Computed values

[r2SCAN+rVV10] Mg₂NbN₃ in Cc: density = 4.86 g/cm³, cohesive energy = 5.41 eV/atom
[r2SCAN with spin-orbit coupling] Hg₃In₂Se₆ in C2: share of the conduction edge's spins on one axis in r2SCAN = 72 %, spin splitting at the conduction edge in r2SCAN = 1 meV, share of the valence edge's spins on one axis in r2SCAN = 74 %, spin splitting at the valence edge in r2SCAN = 0.000 meV, split-off energy of the valence edge in r2SCAN = 0.315 eV
[r2SCAN meta-GGA] HfGe₂ in Cmcm: formation energy = -0.49 eV/atom
[r2SCAN meta-GGA] Li₂CdSb in Fm3̄m: density = 5.32 g/cm³, energy above competing phases = 110 meV/atom, cohesive energy = 2.13 eV/atom, states at Fermi level = 0.24 per eV per atom
[HSE06 hybrid DFT] monoclinic MgWO₄: computed least direct gap = 5.04 eV, density = 6.89 g/cm³, energy above competing phases = -83 meV/atom; vs measured: band gap 4.06 eV (wolframite, direct, optical absorption), density 6841 kg/m³
[a fit to the RPA's screening (on r2SCAN's bands)] MgGa₂Te₄ in I4̄: inverse range of the screening = 1.13 Å⁻¹
[r2SCAN meta-GGA] Li₂CeP₂ in P3̄m1, temperature: 600, doping: 21: computed band gap with spin-orbit coupling, negative for an overlap = 0.85 eV
[HSE06 hybrid DFT] Cs2KAu3Sb2 in R-3m: computed band gap = 1.70 eV
[r2SCAN+rVV10, from the optical spectrum] CaGeN in P4/nmm, wavelength: 550, thickness: 20: plasma energy of the free electrons = 5.63 eV
[r2SCAN meta-GGA] LiMg₂IO₆ in R3: volume = 10.7 Å³/atom
[r2SCAN meta-GGA] SrCuH in R3̄m: volume = 19.4 Å³/atom
[DD-r2SCANH with spin-orbit coupling] CsSi₄(SeH)₃Se₇ in R3: computed band gap = 4.32 eV
[r2SCAN meta-GGA] PbBeGeO4 in Cm: density = 6.16 g/cm³
[HSE06 hybrid DFT] RbCrSnS4 in Pm: computed band gap = 2.03 eV
[r2SCAN+rVV10] Li₅Si₂ in R3̄m: volume = 14.2 Å³/atom
[HSE06 hybrid DFT] Ca₃SiO in R3̄m: formation energy = -1.47 eV/atom